Within HSE06 ΔSCF on r²SCAN+rVV10 geometries, a surface Zn atom (bonded to 4 O; 2.6 Å below the adsorbate-free surface's top heavy atom; one of 2 alike) beside reacted SiMe3Cl (split into C3H9Si (on O) and Cl (on In)) on amorphous InGaZnO$_{4}$ with 6.9 OH groups/nm² (areal coverage of 0.86 per square nanometer) (remark: its lab check passed, but had no case like this; one small patch, and a learned potential made the glass; the surface is metastable, as it has a lower form; other products may be lower) is found to have a zinc 2p3/2 core-electron binding energy shift (ΔCEBE) from the same level in the substrate of 0.28 eV.